Simulation summary

Zr19TiSnSb12N3 (Cm) / r²SCAN / theoretical density 7.59 g/cm^3 / decomposition energy (negative if stable) 57 meV/atom / crystal binding energy relative to isolated atoms 5.42 eV per atom / N(E_F) 0.54 per eV per atom
SrSnAs2 (P21/c) / r²SCAN / theoretical density 4.78 g/cm^3 / crystal binding energy relative to isolated atoms 3.35 eV per atom
Mg₃CdSe₄ (I4̄2m, no. 121) / r2SCAN+rVV10 / theoretical density 3.92 g/cm^3 / decomposition energy (negative if stable) 15 meV/atom / crystal binding energy relative to isolated atoms 3.46 eV per atom
CuV₂O₅ (Pmmn, no. 59) / r²SCAN / theoretical density 3.76 g/cm^3 / decomposition energy (negative if stable) 22 meV/atom / crystal binding energy relative to isolated atoms 5.60 eV per atom
FeAl(AsO4)2 (C2/m) / r2SCAN+U / theoretical density 4.51 g/cm^3 / decomposition energy (negative if stable) 19 meV/atom
Mg₆IrV₁₁O₃₆ (Cm, no. 8), nonmagnetic calculation / r²SCAN / theoretical density 4.05 g/cm^3 / crystal binding energy relative to isolated atoms 5.68 eV per atom
BaMg₂₀B₃₂ (P6/mmm, no. 191) / r²SCAN / theoretical density 2.59 g/cm^3 / decomposition energy (negative if stable) 68 meV/atom / crystal binding energy relative to isolated atoms 4.55 eV per atom / N(E_F) 0.20 per eV per atom
TiP₂ (Pnma, no. 62) / r²SCAN / theoretical density 4.28 g/cm^3 / crystal binding energy relative to isolated atoms 4.70 eV per atom / N(E_F) 0.20 per eV per atom [experiment: TiP2 (phase not stated): density = 4.272 g/cm³ (X-ray)]
Li₂MnFeO₄ (Imma, no. 74) / r2SCAN+U / theoretical density 4.28 g/cm^3 / decomposition energy (negative if stable) 43 meV/atom
Cu₂O (Ima2, no. 46) / r2SCAN+U+rVV10 / theoretical density 6.22 g/cm^3 [experiment: Cu2O (cubic, Pn-3m): density = 6 g/cm³]
Zr₂Ru₃In₂ (I4/mmm, no. 139) / r²SCAN / theoretical density 9.52 g/cm^3 / crystal binding energy relative to isolated atoms 5.45 eV per atom / N(E_F) 0.166 per eV per atom
EuBi6Ge5Te15 (P31m) / r2SCAN+rVV10 / theoretical density 7.11 g/cm^3 / decomposition energy (negative if stable) 46 meV/atom / crystal binding energy relative to isolated atoms 3.08 eV per atom
Ti₁₅S₂₈ (P321, no. 150) / r2SCAN+rVV10 / theoretical density 3.19 g/cm^3 / decomposition energy (negative if stable) 21 meV/atom / crystal binding energy relative to isolated atoms 5.25 eV per atom / N(E_F) 0.46 per eV per atom
CeMn₇Pt₂₄ (Pm3̄m, no. 221) / r²SCAN / theoretical density 17.62 g/cm^3 / decomposition energy (negative if stable) 23 meV/atom / crystal binding energy relative to isolated atoms 5.65 eV per atom / N(E_F) 0.77 per eV per atom
NaTh₂(AsO₄)₃ (Cc, no. 9) / r²SCAN / theoretical density 5.80 g/cm^3 / decomposition energy (negative if stable) -30 meV/atom / crystal binding energy relative to isolated atoms 5.52 eV per atom
Zr₂ZnGa₅ (I4̄m2, no. 119) / r²SCAN / theoretical density 7.29 g/cm^3 / decomposition energy (negative if stable) 18 meV/atom / crystal binding energy relative to isolated atoms 3.89 eV per atom / N(E_F) 0.21 per eV per atom
Bi₂Hf₅N₄ (P3̄m1, no. 164) / r2SCAN+rVV10 / theoretical density 13.15 g/cm^3 / decomposition energy (negative if stable) 67 meV/atom / crystal binding energy relative to isolated atoms 6.70 eV per atom / N(E_F) 0.32 per eV per atom
Na2Mo3O10 (C2/c) / r²SCAN / theoretical density 3.82 g/cm^3 / decomposition energy (negative if stable) 28 meV/atom / crystal binding energy relative to isolated atoms 5.30 eV per atom
Ag2MnTeO6 (P-31c) / r2SCAN+U+rVV10 / theoretical density 6.54 g/cm^3 / decomposition energy (negative if stable) -30 meV/atom
Fe₄Sb₂O₉ (P321, no. 150) / r2SCAN+U / theoretical density 4.81 g/cm^3 / decomposition energy (negative if stable) 42 meV/atom
TlInS₂ (P2₁2₁2₁, no. 19) / r2SCAN+rVV10 / theoretical density 5.88 g/cm^3 / decomposition energy (negative if stable) 52 meV/atom / crystal binding energy relative to isolated atoms 3.45 eV per atom
ZrMoO₅ (C2/c, no. 15) / r²SCAN / theoretical density 3.84 g/cm^3 / decomposition energy (negative if stable) 88 meV/atom / crystal binding energy relative to isolated atoms 6.35 eV per atom
La₃CSb (Pnma, no. 62) / r²SCAN / theoretical density 6.57 g/cm^3 / decomposition energy (negative if stable) 11 meV/atom / crystal binding energy relative to isolated atoms 5.15 eV per atom / N(E_F) 0.40 per eV per atom
Pd₂AlGe (P2₁/m, no. 11) / r²SCAN / theoretical density 8.24 g/cm^3 / crystal binding energy relative to isolated atoms 4.50 eV per atom / N(E_F) 0.28 per eV per atom